Computed values

- InGaZnO4:Sc (R3m, 11.1% substitution on the In site, [Sc] = 1.4×10²¹ cm⁻³), crystal with Ga and Zn in separate layers, periodic array of neutral dopants, at the undoped r2SCAN lattice, site symmetry m: r2SCAN meta-GGA (remark: not checked against measurements; the cell's shape limits the site symmetry) mean nearest-neighbor distance of Sc 2.150 Å, shortest nearest-neighbor distance of Sc 2.142 Å, longest nearest-neighbor distance of Sc 2.158 Å, displacement of Sc from the lattice site 0.02 Å, mean nearest-neighbor distance of the replaced atom in the undoped host 2.188 Å